First-principles data

## Cu2LuMg (space group Fm-3m, No. 225)
GGA-PBEsol results
electronic density of states near the Fermi level (within about 0.2 eV): 0.682 states/eV per atom
⟨vF⟩: 5.401 10⁵ m/s
isotropic shear modulus μ (Hill approximation): 31.89 GPa
Young's modulus (Voigt–Reuss–Hill average): 84.85 GPa
elastic constant C11: 115.9 GPa
elastic constant C12: 66.94 GPa

## CSnTi2 (space group R3m, No. 160), constrained to the Ti2GaC lattice
DFT-LDA results
electronic density of states near the Fermi level (within about 0.2 eV): 0.416 states/eV per atom
⟨vF⟩: 4.602 10⁵ m/s

## PdTiZr (space group P4/nmm, No. 129)
r2SCAN meta-GGA results
electronic density of states near the Fermi level (within about 0.2 eV): 0.796 states/eV per atom

## CaPt2ScZn (space group I-4m2, No. 119)
r2SCAN+SOC results
electronic density of states near the Fermi level (within about 0.2 eV): 0.478 states/eV per atom